Simulation summary

We ran r²SCAN+U on F4MnZn (space group No. 109) and found that its maximum magnetic moment on an individual atom is 4.23 μ_B, its μ0M is 0.00 T and its energy of the lowest non-ferromagnetic order relative to the ferromagnetic state is -9 meV per magnetic atom.
When FeHfZn2 (space group No. 160) is calculated with r2SCAN (remark: the magnetic order is undecided), the maximum magnetic moment on an individual atom is 2.50 μ_B, the μ0M is 0.33 T, the magnitude of the spin polarisation of the Fermi-level density of states is 2 % and the energy of the lowest non-ferromagnetic order relative to the ferromagnetic state is 0.0 meV per magnetic atom.
When CoMg6Ru3 (space group No. 155) is calculated with r2SCAN, the maximum magnetic moment on an individual atom is 1.80 μ_B, the μ0M is 0.00 T, the magnitude of the spin polarisation of the Fermi-level density of states is 0.00 % and the energy of the lowest non-ferromagnetic order relative to the ferromagnetic state is -6 meV per magnetic atom.
When Cr2Se6ZnZr (space group No. 10) is calculated with r²SCAN+rVV10 (remark: the magnetic order is undecided), the maximum magnetic moment on an individual atom is 2.90 μ_B, the μ0M is 0.32 T and the energy of the lowest non-ferromagnetic order relative to the ferromagnetic state is 0.0 meV per magnetic atom.
When In3NbS6 (space group P21/m) is calculated with r²SCAN+rVV10, the maximum magnetic moment on an individual atom is 0.41 μ_B, the μ0M is 0.00 T and the energy of the lowest non-ferromagnetic order relative to the ferromagnetic state is -1 meV per magnetic atom.
When K2NaO8RbRu2 (space group No. 14) is calculated with r2SCAN, the maximum magnetic moment on an individual atom is 0.81 μ_B, the μ0M is 0.00 T and the energy of the lowest non-ferromagnetic order relative to the ferromagnetic state is -50 meV per magnetic atom.
When AuCuO4Se (space group No. 2) is calculated with r²SCAN+rVV10, the maximum magnetic moment on an individual atom is 0.66 μ_B, the μ0M is 0.00 T and the energy of the lowest non-ferromagnetic order relative to the ferromagnetic state is -17 meV per magnetic atom.
When Fe2Al5Ge3 (space group Amm2) is calculated with r2SCAN, the maximum magnetic moment on an individual atom is 1.13 μ_B, the μ0M is 0.00 T, the magnitude of the spin polarisation of the Fermi-level density of states is 14 % and the energy of the lowest non-ferromagnetic order relative to the ferromagnetic state is -512 meV per magnetic atom.